Simulation summary

Within GGA-PBEsol, the (110) surface of 3C-SiC [F-43m] (13.9 Å film, hydrogen-capped) is found to have a surface energy relative to the bulk and H2 molecules of -0.031 J/m². Within GGA-PBE, a Ga-on-Ge substitution in Mg<sub>2</sub>GeSiO<sub>6</sub> [R3, no. 146] (substituted fraction x = 1/4) is found to have a lattice constant a of 4.918 Å, a lattice constant c of 13.76 Å, a mean distance from the doped site to its 6 nearest neighbours of 2.003 Å and a change in volume per atom of 0.582 %.